Simulation summary

With DFT (LDA), we obtain for CuLa (Pnma) a DOS near EF (about ±0.2 eV) of 0.687 states/eV per atom. With r2SCAN+SOC, we obtain for Cd5Rb (P6/mmm) a DOS near EF (about ±0.2 eV) of 0.407 states/eV per atom. With DFT (LDA), we obtain for Au2Mo (Fd-3m) a DOS near EF (about ±0.2 eV) of 1.042 states/eV per atom. With DFT-PBEsol, we obtain for Pd2CuAl3 (P4/mmm) a DOS near EF (about ±0.2 eV) of 0.273 states/eV per atom, a Drude ħω_p (rms average over x, y and z) of 6.722 eV, an unscreened plasma energy in the basal plane of 7.275 eV, a ħω_p,c of 5.450 eV, a directionally averaged resistivity–mean free path product of 10.58 10⁻¹⁶ Ω m² and a product of resistivity and electron mean free path in the ab plane of 9.362 10⁻¹⁶ Ω m². Calculations on CHf2InZr (P4/mmm) (in the Hf2TiInC lattice) with rev-vdW-DF2 yield a DOS near EF (about ±0.2 eV) of 0.513 states/eV per atom. With DFT (LDA), we obtain for CaPtP (P-6m2) a DOS near EF (about ±0.2 eV) of 0.416 states/eV per atom and a mean magnitude of the group velocity on the Fermi surface of 6.607 10⁵ m/s. Calculations on CN2VW2 (C2) with DFT-HSE06 yield a DOS near EF (about ±0.2 eV) of 0.280 states/eV per atom, an arithmetic mean of the Voigt and Reuss shear moduli of 291.9 GPa, a VRH Young's modulus of 708.2 GPa, a Voigt-Reuss-Hill Poisson ratio ν_VRH of 0.213, a longitudinal wave speed cL in a polycrystal of 7.768 km/s and a vt (polycrystal) of 4.691 km/s. With DFT (LDA), we obtain for BiGa2P (P3m1) a DOS near EF (about ±0.2 eV) of 0.161 states/eV per atom and a mean magnitude of the group velocity on the Fermi surface of 3.495 10⁵ m/s.